Calculated properties

With r²SCAN+rVV10, we obtain for Al(IO3)3 (P6_3, #173) a D_calc of 5.13 g/cc, a formation energy with respect to competing phases of -49 meV per atom and a cohesive energy per atom of 3.53 eV atom⁻¹.
With r²SCAN+U, we obtain for brannerite-type MgV2O6 (C2/m, #12) a D_calc of 3.66 g/cc and a formation energy with respect to competing phases of 12 meV per atom.
Calculations on Co5Mn2O8 (Immm, #71) with r²SCAN+U yield a D_calc of 5.71 g/cc and a formation energy with respect to competing phases of 32 meV per atom.
With rev-vdW-DF2, we obtain for Tl3SbO3 (P31m, #157) a D_calc of 7.24 g/cc and a formation energy with respect to competing phases of 114 meV per atom.
With PBE+U, we obtain for LiMgMn2O4 (C2/c, #15) a D_calc of 4.19 g/cc.
With r²SCAN+U, we obtain for LiNiRuO4 (Imma) a D_calc of 5.15 g/cc, a formation energy with respect to competing phases of 10 meV per atom and a density of states at the Fermi level of 0.08 per eV per atom.
Calculations on ordered NiSn0.5Si0.5 (Pmmn, #59) with r²SCAN yield a D_calc of 7.51 g/cc, a formation energy with respect to competing phases of 99 meV per atom, a cohesive energy per atom of 4.61 eV atom⁻¹ and a density of states at the Fermi level of 0.41 per eV per atom.
With r²SCAN, we obtain for Fe3Ni4Sb4 (I-42m, #121) a D_calc of 7.60 g/cc, a formation energy with respect to competing phases of 98 meV per atom, a cohesive energy per atom of 3.98 eV atom⁻¹ and a density of states at the Fermi level of 0.28 per eV per atom.
With r²SCAN, we obtain for ZrNb2NiB4 (Pmmm, #47) a D_calc of 7.22 g/cc, a cohesive energy per atom of 6.77 eV atom⁻¹ and a density of states at the Fermi level of 0.394 per eV per atom.
With r²SCAN, we obtain for Sr3Ni2O5F2 (I4/mmm, #139) a D_calc of 5.28 g/cc, a formation energy with respect to competing phases of 89 meV per atom, a cohesive energy per atom of 5.04 eV atom⁻¹ and a density of states at the Fermi level of 0.13 per eV per atom.
With r²SCAN+U+rVV10, we obtain for MoSiI2Br5 (P21) a D_calc of 4.16 g/cc and a formation energy with respect to competing phases of 10 meV per atom.
Calculations on CaFe2B2 (I4/mmm, #139) with PBE yield a D_calc of 4.38 g/cc, a cohesive energy per atom of 5.11 eV atom⁻¹ and a density of states at the Fermi level of 0.60 per eV per atom.
With PBEsol, we obtain for ZrV4C4 (I4/m, #87) a D_calc of 6.04 g/cc and a density of states at the Fermi level of 0.53 per eV per atom.
Calculations on Mn2FeCl6 (Pbcn, #60) with r²SCAN+U+rVV10 yield a D_calc of 3.27 g/cc and a formation energy with respect to competing phases of 15 meV per atom.
Calculations on Fe2OF4·2H2O (Cmce, #64) with r²SCAN+U yield a D_calc of 3.13 g/cc and a formation energy with respect to competing phases of 64 meV per atom.
Calculations on NiCu6Zn (P4/mmm, #123) with r²SCAN yield a D_calc of 9.13 g/cc, a formation energy with respect to competing phases of 12 meV per atom, a cohesive energy per atom of 3.74 eV atom⁻¹ and a density of states at the Fermi level of 0.28 per eV per atom.
When SiO2 (P63/mmc) is measured, the density is 2.2 g/cm³ (high tridymite, high-temperature form). When SiO2 (phase not stated) is measured, the cohesive energy is 1864.9 kJ/mol (enthalpy of atomisation at 298 K). With r²SCAN, we obtain for β-tridymite SiO2 (P63/mmc) a D_calc of 1.97 g/cc, a formation energy with respect to competing phases of 24 meV per atom and a cohesive energy per atom of 6.45 eV atom⁻¹.
Calculations on LiMnIrSb (F-43m, #216) with r²SCAN yield a D_calc of 10.14 g/cc, a formation energy with respect to competing phases of 80 meV per atom, a cohesive energy per atom of 4.07 eV atom⁻¹ and a density of states at the Fermi level of 0.22 per eV per atom.
Calculations on KBaRuH7 (P-42_1m, #113) with PBEsol yield a D_calc of 3.43 g/cc.
With r²SCAN, we obtain for Li3TaS4 (P-43m) a D_calc of 2.45 g/cc and a cohesive energy per atom of 4.40 eV atom⁻¹.
With r²SCAN, we obtain for KLu2F7 (Cmmm) a D_calc of 5.92 g/cc, a formation energy with respect to competing phases of 41 meV per atom and a cohesive energy per atom of 5.65 eV atom⁻¹.
When Ba3V2O8 (R-3m) is measured, the density is 5.14 g/cm³ (hexagonal, 298 K). With PBE, we obtain for palmierite-type Ba3V2O8 a D_calc of 5.03 g/cc and a cohesive energy per atom of 6.08 eV atom⁻¹.
Calculations on Na3MoCl6 (P-31c) with PBE yield a D_calc of 2.41 g/cc, a formation energy with respect to competing phases of 9 meV per atom and a cohesive energy per atom of 3.29 eV atom⁻¹.
Calculations on Li8Bi2O7 (Cm, #8) with r²SCAN yield a D_calc of 4.80 g/cc, a formation energy with respect to competing phases of 39 meV per atom and a cohesive energy per atom of 3.96 eV atom⁻¹.